| formula | case | functional | remark | Et − Ev (+3/+2), a-InGaZn4O7 [eV] |
|---|---|---|---|---|
| O-site N near the a-HfO2/a-InGaZn4O7 interface | site with 2 Hf and 1 Zn neighbors in amorphous InGaZn4O7, 0.2 Å away from interface 2 | HISS | one site in one model; a metastable level in HSE06; the glass itself may hold the carrier; includes a wider rearrangement of the stack; not converged with the cell's size; the same calculation in HSE06 missed its lab check | 3.36 |